Computed values

Crystal, Space group, Case, Functional, Ideal tensile strength along ⟨100⟩ [GPa], Critical tensile strain εc at peak stress [%]
Cu₈Si (copper silicide), F-43m, along: 1 0 0, r2SCAN, 20.9, 23
epsilon-FeSi, P213, along: 1 0 0, r2SCAN, 21.4, 18